## O vacancy near the interface, SiO2 on Si3N4, 4.1 Å into the amorphous SiO2 from interface 2, at a site bonded to 2 Si
HISS results
remark: one site in one model; shallow levels aren't counted; includes a wider rearrangement of the stack
equilibrium charge state for E_F = E_VBM of a-Si3N4: 2 e
thermodynamically stable charge state for E_F at the a-Si3N4 CBM: -2 e